Compound	System	Theory	Remark	Result
uncovered W(110) vs. NH2/NH-terminated amorphous Si3N4 (4.3 and 4.3 per nm² respectively)	initial uptake of bis(cyclopentadienyl)dimethylhafnium after the inhibitor acetic acid (100 Pa; a layer with a one-molecule gap in each cell wherever it stays), p_precursor = 10 Pa	transition-state theory on rev-vdW-DF2//r2SCAN+rVV10 (no better than guessing on published processes)	this method missed its lab check on sticking probabilities; first steps on ideal surfaces, not a film's selectivity; one patch of a glass that a learned potential made; the slab has a lower form; this approach missed its lab check on selectivity; uptake on Si3N4 may be too low; uptake on W(110) may be too low	log10 of the relative uptake rate on W(110) versus Si3N4 at 150 °C -32.4; log10 of the relative uptake rate on W(110) versus Si3N4 at 250 °C -26.3; log10 of the relative uptake rate on W(110) versus Si3N4 at 350 °C -22.2
organosilica glass (SiCOH) with Si:CH3 = 3:1 (model composition Si30C10O55H30)	reaction Si-O + HF → Si-F + H-O of one molecule with one Si-O bond, attack at the Si of one SiO3C1 unit, 1.64 Å bond picked for low saddle-point energy, leaving O shared by 2 Si with a bridging angle of 124°	PBE0-D3(BJ) on r2SCAN+rVV10 geometries	barely checked against measurements; the glass is a bond-switching model; probably about 0.2 eV too low, to judge by coupled cluster on molecules	transition-state energy relative to the gas-phase molecule and pristine glass 0.65 eV; activation energy Ea from the lowest-energy pre-reaction state at the bond 1.00 eV